Calculated properties

Compound	Space group	System	Theory	Density of states within about 0.4 eV of the Fermi level [states/eV per atom]	Energy relative to the unstrained cell [meV/atom]	Uniaxial stress, positive in tension [GPa]
Hf3TiSe5Te3	P3m1	+2.4% uniaxial strain along [1-100]	rev-vdW-DF2	0.320	4.286	2.229